Calculated properties

With r2SCAN, we obtain for Cu4InGaAl2O8 [P2/m] (remark: doubtful: it includes the strain energy of another functional's geometry) a ΔE_mix vs. Pnnm Cu2InAlO4 and Pnnm Cu2GaAlO4 of 18.80 meV atom⁻¹.